Relaxed structures from a DFT study of Sc on Mo's site in free-standing monolayer 2H-MoSe2

They can include metastable forms and reference structures, such as a clean host or a free molecule. Learned potentials proposed many of the starting structures, and made any amorphous part.

A slab (Mo35ScSe72, charge +1), relaxed in rev-vdW-DF2:
108
Lattice="19.8217 0 0 -9.9108 17.1661 0 0 0 19" pbc="T T F"
Se 3.306 1.907 7.833
Se 6.615 1.913 7.828
Se 9.911 1.913 7.824
Se 13.207 1.912 7.828
Se 16.516 1.907 7.833
Se 0 2.021 7.811
Se -1.668 4.821 7.824
Se 1.668 4.821 7.824
Se 4.964 4.776 7.824
Se 8.263 4.772 7.825
Se 11.559 4.771 7.825
Se 14.858 4.776 7.824
Se -3.308 7.643 7.822
Se 3.308 7.643 7.822
Se 6.611 7.629 7.823
Se 9.911 7.63 7.828
Se 13.211 7.629 7.823
Se 0 7.65 7.821
Se -4.944 10.477 7.824
Se -1.647 10.49 7.822
Se 1.646 10.49 7.822
Se 4.944 10.477 7.825
Se 8.262 10.489 7.826
Se 11.56 10.489 7.826
Se -6.544 13.299 7.803
Se -3.28 13.34 7.824
Se 0 13.347 7.823
Se 3.28 13.34 7.823
Se 6.544 13.299 7.804
Se -8.143 16.142 7.828
Se 8.143 16.142 7.827
Se -4.892 16.197 7.819
Se -1.633 16.21 7.82
Se 1.633 16.209 7.82
Se 4.892 16.197 7.819
Se 9.911 13.386 7.854
Sc -0.001 0.017 9.501
Mo 6.642 -0.002 9.5
Mo 9.911 0.004 9.5
Mo -1.67 2.93 9.5
Mo 1.67 2.93 9.5
Mo 4.957 2.869 9.5
Mo 8.264 2.865 9.5
Mo 11.558 2.865 9.5
Mo 14.865 2.869 9.5
Mo 3.322 5.746 9.5
Mo 6.613 5.726 9.5
Mo 9.911 5.724 9.5
Mo 13.209 5.725 9.5
Mo 16.5 5.746 9.5
Mo 0 5.757 9.501
Mo -1.653 8.591 9.501
Mo 1.652 8.591 9.501
Mo 4.959 8.58 9.5
Mo 8.257 8.585 9.5
Mo 11.565 8.585 9.5
Mo 14.863 8.58 9.501
Mo -6.596 11.425 9.5
Mo -3.293 11.436 9.5
Mo 0 11.444 9.501
Mo 3.292 11.436 9.5
Mo 6.596 11.424 9.5
Mo 9.91 11.452 9.5
Mo -8.141 14.241 9.5
Mo 8.141 14.242 9.5
Mo -4.929 14.285 9.5
Mo -1.641 14.304 9.5
Mo 1.64 14.304 9.5
Mo 4.928 14.284 9.5
Mo -6.512 17.155 9.5
Mo 3.268 17.164 9.5
Mo 6.513 17.154 9.5
Se 9.911 13.386 11.145
Se 3.306 1.907 11.167
Se 6.615 1.913 11.172
Se 9.911 1.913 11.176
Se 13.207 1.912 11.172
Se 16.516 1.907 11.167
Se 0 2.021 11.19
Se -1.668 4.82 11.177
Se 1.668 4.821 11.177
Se 4.964 4.776 11.176
Se 8.263 4.771 11.175
Se 11.559 4.771 11.176
Se 14.858 4.776 11.176
Se -3.308 7.643 11.179
Se 3.308 7.643 11.179
Se 6.611 7.629 11.177
Se 9.911 7.63 11.173
Se 13.211 7.629 11.177
Se 0 7.65 11.181
Se -4.945 10.477 11.176
Se -1.647 10.49 11.179
Se 1.646 10.49 11.179
Se 4.944 10.477 11.176
Se 8.262 10.489 11.174
Se 11.559 10.489 11.174
Se -6.545 13.3 11.197
Se -3.281 13.34 11.177
Se 0 13.348 11.178
Se 3.28 13.34 11.177
Se 6.544 13.299 11.196
Se -8.143 16.142 11.172
Se 8.143 16.142 11.173
Se -4.892 16.197 11.181
Se -1.633 16.21 11.181
Se 1.633 16.21 11.181
Se 4.892 16.197 11.181

A slab (Mo35ScSe72, charge -1), relaxed in rev-vdW-DF2:
108
Lattice="19.8217 0 0 -9.9108 17.1661 0 0 0 19" pbc="T T F"
Se 3.297 1.904 7.838
Se 6.611 1.907 7.828
Se 9.912 1.907 7.828
Se 13.216 1.906 7.829
Se -0.002 2.032 7.82
Se -1.662 4.836 7.813
Se 1.664 4.823 7.822
Se 4.956 4.771 7.83
Se 8.26 4.769 7.828
Se 11.564 4.768 7.829
Se 14.868 4.768 7.829
Se -3.306 7.647 7.824
Se 3.305 7.646 7.822
Se 6.607 7.629 7.828
Se 9.911 7.628 7.828
Se 13.215 7.629 7.828
Se 0.001 7.656 7.823
Se -4.944 10.483 7.823
Se -1.649 10.495 7.823
Se 1.646 10.494 7.823
Se 4.942 10.481 7.822
Se 8.258 10.489 7.83
Se 11.565 10.487 7.828
Se -6.571 13.316 7.823
Se -3.286 13.341 7.823
Se -0.002 13.346 7.823
Se 3.282 13.338 7.824
Se 6.566 13.313 7.822
Se 9.91 13.359 7.839
Se -8.162 16.156 7.816
Se -4.907 16.198 7.824
Se -1.64 16.206 7.822
Se 1.635 16.206 7.824
Se 4.892 16.188 7.813
Se 8.15 16.152 7.82
Se 16.541 1.894 7.855
Sc -0.002 0.001 9.5
Mo 1.678 2.941 9.5
Mo 4.958 2.86 9.5
Mo 8.262 2.862 9.5
Mo 11.563 2.859 9.5
Mo 14.868 2.86 9.5
Mo -1.651 2.97 9.5
Mo 6.609 5.724 9.5
Mo 9.912 5.722 9.499
Mo 13.217 5.723 9.5
Mo -3.312 5.751 9.5
Mo -0.002 5.762 9.5
Mo 3.312 5.754 9.5
Mo -4.954 8.586 9.5
Mo -1.652 8.598 9.5
Mo 1.653 8.596 9.5
Mo 4.952 8.585 9.5
Mo 8.258 8.581 9.5
Mo 11.564 8.581 9.5
Mo -6.588 11.421 9.5
Mo -3.295 11.44 9.5
Mo -0.001 11.445 9.5
Mo 3.293 11.436 9.5
Mo 6.584 11.421 9.5
Mo 9.914 11.442 9.5
Mo 8.202 14.242 9.5
Mo -8.204 14.259 9.5
Mo -4.925 14.287 9.5
Mo -1.643 14.3 9.5
Mo 1.639 14.298 9.5
Mo 4.919 14.287 9.5
Mo -6.54 17.142 9.5
Mo 6.513 17.111 9.5
Mo -3.274 17.161 9.5
Mo -0.002 17.163 9.5
Mo 3.274 17.158 9.5
Se 16.541 1.894 11.145
Se 3.297 1.904 11.161
Se 6.611 1.907 11.171
Se 9.912 1.907 11.172
Se 13.215 1.906 11.171
Se -0.002 2.032 11.18
Se -1.662 4.836 11.187
Se 1.664 4.823 11.178
Se 4.957 4.771 11.169
Se 8.26 4.769 11.171
Se 11.564 4.768 11.17
Se 14.868 4.768 11.171
Se -3.306 7.647 11.176
Se 3.306 7.646 11.178
Se 6.607 7.629 11.171
Se 9.911 7.628 11.171
Se 13.215 7.629 11.172
Se 0.001 7.656 11.176
Se -4.944 10.483 11.177
Se -1.649 10.495 11.177
Se 1.646 10.494 11.176
Se 4.942 10.48 11.178
Se 8.258 10.488 11.169
Se 11.565 10.487 11.171
Se -6.571 13.316 11.176
Se -3.286 13.341 11.177
Se -0.002 13.346 11.177
Se 3.281 13.337 11.177
Se 6.566 13.313 11.178
Se 9.91 13.359 11.161
Se -8.162 16.156 11.184
Se -4.907 16.199 11.176
Se -1.64 16.206 11.177
Se 1.635 16.206 11.176
Se 4.892 16.188 11.187
Se 8.15 16.152 11.181
